DFT results

Crystal & Symmetry & Case & Theory & Remark & Mean phonon-defect scattering rate from the mass change alone (4 THz) [ns⁻¹] & Mean phonon-defect scattering rate from the mass change alone (6 THz) [ns⁻¹] & Mean phonon-defect scattering rate from the mass change alone (8 THz) [ns⁻¹] & Mean phonon-defect scattering rate from the mass change alone (12 THz) [ns⁻¹] & Mean phonon-defect scattering rate from the mass change alone (16 THz) [ns⁻¹] & Mean phonon-defect scattering rate from the mass change alone (24 THz) [ns⁻¹] \\
\hline
C & Fd-3m & Ba on C's site, charge -2, no free-carrier scattering, 1e20 defects/cm³ & r²SCAN + T-matrix and Boltzmann transport & this method missed its lab check on dopants that give free carriers & 9.7 & 270 & 640 & 92 & 58 & 76 \\